Computed values

Compound, Space group, Case, Theory, Remark, Result
Ti8AlC4, I4/m, dilute solid solution of cobalt, r²SCAN, it replaces Al, solution enthalpy at the solid solubility limit 1.18 eV; relaxation volume ΔV_rel -4.0 Å³ per solute atom; solute magnetic moment 1.9 μB
SrRuO3, P2_1/m, "(100) face, outermost layer O, subsurface Sr", r²SCAN, -, outward relaxation of surface O atoms relative to the slab center -0.04 angstrom
Sr3AlSb3, Cmce, "O_{Sb}, 8f (0, 0.21, 0.39), growth conditions giving the lowest defect formation energy", r2SCAN+rVV10 with HSE06 band edges, -, E_form (E_F at midgap) 1.91 eV
Nb3SeS3, P6_3/m, randomly mixed alloy, r²SCAN, -, energy of mixing 6.8 meV per atom; ΔH_mix/[x(1 − x)] 0.064 eV per shared site; mass per unit volume 5.35 g/cc; departure of the cell volume from Vegard's law (positive if larger) 0.0 %
layered perovskite Rb2MgF4, -, "(100) face, outermost layer Rb2MgF4, subsurface Rb2MgF4, from the bulk band edges", HSE06, -, electron affinity (EA) -0.48 eV
BaTeSe3, Pnma, "(011) surface, ending in Se over Ba, from the bulk band edges", HSE06, -, electron affinity (EA) 3.20 eV
alpha-GaF3, -, "S_{F}, at the chemical potential limit most favorable to the defect", r2SCAN with HSE06 band edges, further charges may be stable, E_form (E_F at midgap) 2.40 eV
Cu2InGaO4, P-3m1, "N on O's site, site 2d at 1/3 2/3 0.42, in the growth that favours it most", r2SCAN with HSE06 band edges, further charges may be stable, formation energy in the 0 charge state with the Fermi level at the valence band maximum 3.51 eV; formation energy in the -1 charge state with the Fermi level at the valence band maximum 4.13 eV
Zn3BeSe4, I-42m, N_{Se}, HSE06, further charges may be stable, (+/-) CTL above the VBM 0.20 eV; (+/-) CTL below the CBM 2.77 eV
Nb2O2(SO4)3, Pna2_1, "N_{O}, 4a site at (0.21, 0.47, 0.04)", r2SCAN with HSE06 band edges, further charges may be stable, no. of unpaired electrons for defect charge +3 0.00; no. of unpaired electrons for defect charge +2 1; no. of unpaired electrons for defect charge 0 1; no. of unpaired electrons for defect charge -1 0.00
bixbyite Y2O3, -, Si_{Y}–Ge_{Y} complex, HSE06, the host may rearrange around Ge_Y–Si_Y(+4); shallow levels aren't counted, highest charge state in which the defect is stable 4 e
Cd0.25Zn0.75GeAs2, I-42d, random alloy, HSE06, -, "energy gap to the conduction band edge at the zone-boundary point k = (0.5, 0.5, 0) 1.30 eV"
zircon-type HfSiO4, -, V_{O}–B_{Si} complex, r²SCAN, B_Si–v_O(-4) has rearranged away from the named sites; some electrons of B_Si–v_O(-4) may be the host's own; B_Si–v_O(-4) may not be converged, (-/4-) CTL above the VBM 5.83 eV
chalcopyrite-type ZnSiP2, -, P_{i}, r2SCAN with HSE06 band edges, -, (2+/+) CTL above the VBM 0.16 eV; (2+/+) CTL below the CBM 1.83 eV; (+/0) CTL above the VBM 0.95 eV; donor ionization energy (+/0) 1.04 eV; acceptor ionization energy (0/-) 1.35 eV; (0/-) CTL below the CBM 0.64 eV
In2Te2Se, Cc, "Te_{In}, 4a site (0.05, 0.26, 0.51), most favorable growth conditions for the defect", r2SCAN+rVV10 with HSE06 band edges, -, formation energy in the +2 charge state with the Fermi level at the valence band maximum 0.76 eV; formation energy in the +1 charge state with the Fermi level at the valence band maximum 0.80 eV; formation energy in the 0 charge state with the Fermi level at the valence band maximum 1.40 eV; formation energy in the -1 charge state with the Fermi level at the valence band maximum 2.26 eV; formation energy in the -2 charge state with the Fermi level at the valence band maximum 3.84 eV; formation energy in the -3 charge state with the Fermi level at the valence band maximum 5.50 eV
zinc blende GaAs, F-43m, V_{As}–Ga_{As} complex, r²SCAN, Ga_As–v_As(-3) can rearrange into a lower defect; Ga_As–v_As can rearrange into a lower defect, (-/3-) CTL above the VBM 0.97 eV
Zr6FeSb2, P-62m, "neutral Zr vacancy, site 3g at 0.76 0 0.5, Zr-rich", r²SCAN, -, formation enthalpy 2.71 eV
Ag2Al2Te3S, C2, "(001) face, outermost layer Ag, subsurface Te, from the bulk band edges", r2SCAN+rVV10, -, ionisation energy 5.41 eV
HfNCl, R-3m, "(0001) face, outermost layer Cl, subsurface Hf, from the bulk band edges", HSE06, -, ionisation energy 7.21 eV
La2RuRh3As4, P-4m2, "(001) surface, ending in La over Rh", r²SCAN, -, work function 2.42 eV
Zn5SeS4, I-4m2, "Li_{Zn}, crystallographic site 4e, x/a = 0, y/b = 0, z/c = 0.4", HSE06, -, (+/0) CTL above the VBM 0.04 eV; donor ionization energy (+/0) 3.01 eV; acceptor ionization energy (0/-) 0.12 eV; (0/-) CTL below the CBM 2.93 eV
CsSbF4, Pbam, "O on F's site, site 4h at 0.16 0.1 0.5", HSE06, -, (+/-) CTL above the VBM 2.12 eV; (+/-) CTL below the CBM 3.72 eV
LaLuO3, Pnma, "(100) surface, ending in 2 O over LaO, from the bulk band edges", HSE06, -, electron affinity (EA) 0.07 eV
EuMn2As2, P-3m1, "(10-12) face, outermost layer Mn, subsurface As, As, Mn and Eu", r²SCAN, -, work function 4.50 eV